| formula | symmetry | case | functional | remark | result |
|---|---|---|---|---|---|
| diamond cubic Si | Fd-3m | Al on Si's site next to Al on Si's site, net spin 1 μB at charge -1 and 0 μB at charge -2 | DFT-r2SCAN | the pair isn't bound at some charges; one charge would lose its carrier to a band | offset ΔQ of the potential energy curve minima for charge states -1 and -2 1.25 amu^½ Å; maximum atomic displacement between charge states -1 and -2 0.09 Å |
| 4H-silicon carbide | - | V_C–O_C complex, C(h) and C(k) sites, total magnetization 0 μ_B (q = +2) and 1 μ_B (q = +1) | DFT-HSE06 | - | offset ΔQ of the potential energy curve minima for charge states +2 and +1 1.58 amu^½ Å; maximum atomic displacement between charge states +2 and +1 0.20 Å |
| α-alumina | #167 | W_Al center, total spin moment of 2 μB in the +1 charge state and 3 μB in the 0 charge state | DD-r2SCAN | a lower state was found | offset ΔQ of the potential energy curve minima for charge states +1 and 0 0.93 amu^½ Å; maximum atomic displacement between charge states +1 and 0 0.08 Å |
| vacant oxygen site near the boundary between (001)-oriented SnO and its amorphous Al2O3 overlayer | - | a-Al2O3 side, 2.6 Å from interface 2, site with 3 Al nearest neighbors | HSE06+D3(BJ) | one site in one model; one charge is only metastable; a lower structure may be missing; this method missed its lab check; includes rebonding | total mass-weighted displacement, +2/+1 9.0 amu^½ Å |
| zinc blende ZnSe | - | Cr_Zn center, total spin moment of 3 μB in the +1 charge state and 4 μB in the 0 charge state | DFT-HSE06 | - | offset ΔQ of the potential energy curve minima for charge states +1 and 0 3.37 amu^½ Å; maximum atomic displacement between charge states +1 and 0 0.18 Å |
| InGaZnO4 (IGZO) | #10 | V_Ga–Al_Ga complex, ordered cations, spin moment of 1 μB in the -2 charge state and 0 μB in the -3 charge state, with the -3 state in a metastable geometry | DFT-r2SCAN | - | offset ΔQ of the potential energy curve minima for charge states -2 and -3 3.86 amu^½ Å; maximum atomic displacement between charge states -2 and -3 0.31 Å |
| rutile tin dioxide | #136 | C_O center, total magnetic moment 0 μB for q = +4 and 1 μB for q = +3, metastable configuration at q = +3 | HISS | it has rearranged away from the named sites; one charge is never the lowest (negative U); the same atoms are lower as another defect; an unsure charge correction | offset ΔQ of the potential energy curve minima for charge states +4 and +3 3.34 amu^½ Å; maximum atomic displacement between charge states +4 and +3 0.22 Å |
| wurtzite AlN | P63mc | Be on Al's site next to interstitial H, net spin 1 μB at charge -1 and 0 μB at charge -2 | DFT-r2SCAN | one charge is never the lowest (negative U); the pair isn't bound at some charges | offset ΔQ of the potential energy curve minima for charge states -1 and -2 1.44 amu^½ Å; maximum atomic displacement between charge states -1 and -2 0.29 Å |
| cubic Y2O3 | Ia-3 | Cl on O's site, net spin 1 μB at charge 0 and 2 μB at charge -1 | DFT-HSE06 | - | offset ΔQ of the potential energy curve minima for charge states 0 and -1 2.80 amu^½ Å; maximum atomic displacement between charge states 0 and -1 0.15 Å |
| HfZrO4 (HZO) | #7 | H_i–Y_Zr complex, total magnetic moment 1 μB for q = -1 and 0 μB for q = -2, metastable configuration at q = -2 | DD-r2SCAN | one charge is never the lowest (negative U) | offset ΔQ of the potential energy curve minima for charge states -1 and -2 6.30 amu^½ Å; maximum atomic displacement between charge states -1 and -2 0.71 Å |
| c-indium oxide | - | V_In–N_O complex, indium site having 6 oxygen neighbours, mean distance 2.19 Å, excess of spin-up over spin-down worth 1 μB at charge +3 and 0 μB at charge +2 | DFT-HSE06 | it has rearranged away from the named sites; one charge is never the lowest (negative U); the same atoms are lower as another defect | offset ΔQ of the potential energy curve minima for charge states +3 and +2 2.95 amu^½ Å; maximum atomic displacement between charge states +3 and +2 0.17 Å |
| cubic gallium phosphide | - | H_i center, total magnetic moment 1 μB for q = 0 and 0 μB for q = -1, metastable configuration at q = -1 | DFT-HSE06 | one charge is never the lowest (negative U) | offset ΔQ of the potential energy curve minima for charge states 0 and -1 2.54 amu^½ Å; maximum atomic displacement between charge states 0 and -1 0.24 Å |
| monoclinic gallium oxide | - | H_i–C_O complex, at the O site with 3 Ga neighbors (average distance 1.91 Å), spin moment 0 μB in the +3 charge state and 1 μB in the +2 charge state, with the +3 charge state in a metastable structure | DFT-HSE06 | it has rearranged away from the named sites; one charge is never the lowest (negative U) | offset ΔQ of the potential energy curve minima for charge states +3 and +2 3.53 amu^½ Å; maximum atomic displacement between charge states +3 and +2 0.25 Å |
| low quartz (silica) | - | Cu_i–C_O complex, total spin moment of 2 μB in the +1 charge state and 1 μB in the 0 charge state | HISS | the spin is unsure | offset ΔQ of the potential energy curve minima for charge states +1 and 0 8.61 amu^½ Å; maximum atomic displacement between charge states +1 and 0 1.00 Å |
| monoclinic HfO2 | P21/c | Mg on Hf's site next to a vacancy of O, on the O site with 3 Hf neighbours at a mean 2.08 Å, net spin 0 μB at charge 0 and 1 μB at charge -1, in a metastable form at charge 0 | DFT-HSE06 | - | offset ΔQ of the potential energy curve minima for charge states 0 and -1 3.29 amu^½ Å; maximum atomic displacement between charge states 0 and -1 0.16 Å |
| zinc blende gallium arsenide | #216 | V_Ga–S_As complex, total spin moment of 1 μB in the -1 charge state and 0 μB in the -2 charge state | DD-r2SCAN | - | offset ΔQ of the potential energy curve minima for charge states -1 and -2 2.49 amu^½ Å; maximum atomic displacement between charge states -1 and -2 0.10 Å |
| In_Hf near the a-HfO2/a-InGaZn4O7 interface | - | a-HfO2 side, 1.1 Å from interface 2, site with 6 O nearest neighbors | DFT-HSE06 | one site in one model; involves a charge at which the stack's own anions bond to each other; not converged with the cell's size; this method missed its lab check; includes rebonding | total mass-weighted displacement, +1/-1 21.7 amu^½ Å |
| BN | F-43m | vacancy of N, net spin 0 μB at charge +3 and 1 μB at charge +2 | DFT-HSE06 | - | offset ΔQ of the potential energy curve minima for charge states +3 and +2 0.89 amu^½ Å; maximum atomic displacement between charge states +3 and +2 0.13 Å |
| H interstitial in the interfacial region of HfO2 on In-terminated (001) InAs | - | 7.1 Å into the InAs from interface 2, the lower cation-terminated (001) face of InAs against HfO2, bonded to 1 As at charge +1, bonded to 1 In at charge -1 | DFT-HSE06 | one site in one model; one charge is only metastable; its depth differs with its charge; this method missed its lab check; includes rebonding | total mass-weighted displacement, 0/-1 10.1 amu^½ Å |
| alpha-quartz GeO2 | P3121 | Y on Ge's site, net spin 2 μB at charge +1 and 1 μB at charge 0 | HISS | it has rearranged away from the named sites; the same atoms are lower as another defect; the spin is unsure | offset ΔQ of the potential energy curve minima for charge states +1 and 0 11.34 amu^½ Å; maximum atomic displacement between charge states +1 and 0 0.83 Å |
| rutile titanium dioxide | - | Ni_Ti center, total spin moment of 0 μB in the 0 charge state and 1 μB in the -1 charge state | HISS | the same atoms are lower as another defect; the spin is unsure; depends on the cell's size | offset ΔQ of the potential energy curve minima for charge states 0 and -1 2.27 amu^½ Å; maximum atomic displacement between charge states 0 and -1 0.17 Å |
| O_i point defect near the interface of a-HfO2 on a-SiO2 | - | 5.0 Å inward from interface 1 in amorphous SiO2, bonded to 1 O + 1 Si at q = 0 and to 2 Si at q = -2 | DFT-HSE06 | one site in one model; this method missed its lab check; includes rebonding | total mass-weighted displacement, 0/-2 9.9 amu^½ Å |
| Hf replacing Si near the interface of (100)-oriented orthorhombic Hf0.5Zr0.5O2 on amorphous SiO2 | - | a-SiO2 side, 1.0 Å from interface 2, site with 5 O nearest neighbors | DFT-HSE06 | one site in one model; involves a charge at which the stack's own anions bond to each other; this method missed its lab check; includes rebonding | total mass-weighted displacement, +2/0 11.6 amu^½ Å |
| interstitial H near the interface of pseudomorphic Ge on Si(001) | - | 6.8 Å into the Si from interface 1, bonded to 2 Si at charge +1, bonded to 1 Si at charge -1 | DFT-HSE06 | one site in one model; one charge is only metastable; this method missed its lab check; includes rebonding | total mass-weighted displacement, +1/-1 5.0 amu^½ Å |
| MgO | Fm-3m | N on O's site, net spin 0 μB at charge +3 and 1 μB at charge +2 | DD-r2SCAN | it has rearranged away from the named sites; one charge is never the lowest (negative U) | offset ΔQ of the potential energy curve minima for charge states +3 and +2 5.09 amu^½ Å; maximum atomic displacement between charge states +3 and +2 0.85 Å |
| zinc blende cadmium telluride | - | Pb_Cd center, total spin moment of 1 μB in the +1 charge state and 0 μB in the 0 charge state | DFT-r2SCAN | - | offset ΔQ of the potential energy curve minima for charge states +1 and 0 2.97 amu^½ Å; maximum atomic displacement between charge states +1 and 0 0.09 Å |
| cubic boron arsenide | #216 | H_i center, total magnetic moment 1 μB for q = 0 and 0 μB for q = -1, metastable configuration at q = 0 | DFT-r2SCAN | - | offset ΔQ of the potential energy curve minima for charge states 0 and -1 1.84 amu^½ Å; maximum atomic displacement between charge states 0 and -1 0.41 Å |
| C | Fd-3m | Ag on C's site, net spin 3 μB at charge 0 and 2 μB at charge -1 | DFT-r2SCAN | the spin is unsure | offset ΔQ of the potential energy curve minima for charge states 0 and -1 0.91 amu^½ Å; maximum atomic displacement between charge states 0 and -1 0.07 Å |
| tetragonal strontium titanate | - | Os_Ti center, total spin moment of 2 μB in the +2 charge state and 3 μB in the +1 charge state | DFT-r2SCAN | depends on the cell's size; may include a distortion of the host itself | offset ΔQ of the potential energy curve minima for charge states +2 and +1 1.44 amu^½ Å; maximum atomic displacement between charge states +2 and +1 0.06 Å |
| rhombohedral lanthanum aluminate | #167 | Fe_Al center, total spin moment of 4 μB in the +1 charge state and 5 μB in the 0 charge state | DFT-r2SCAN | - | offset ΔQ of the potential energy curve minima for charge states +1 and 0 1.96 amu^½ Å; maximum atomic displacement between charge states +1 and 0 0.12 Å |
| monoclinic zirconia | #14 | Sr_Zr center, total magnetic moment 0 μB for q = 0 and 1 μB for q = -1, metastable configuration at q = -1 | DFT-r2SCAN | one charge is never the lowest (negative U) | offset ΔQ of the potential energy curve minima for charge states 0 and -1 7.21 amu^½ Å; maximum atomic displacement between charge states 0 and -1 1.35 Å |
| V_O near an interface of Hf0.5Zr0.5O2/SiO2/Si(001) | - | 0.6 Å into the amorphous SiO2 from interface 2, the first interface of SiO2 with Hf0.5Zr0.5O2, at a site bonded to 2 Si | DFT-HSE06 | one site in one model; a metastable level; the carrier is trapped on other atoms nearby; not converged with the cell's size; this method missed its lab check; includes rebonding | total mass-weighted displacement, +2/+1 6.4 amu^½ Å |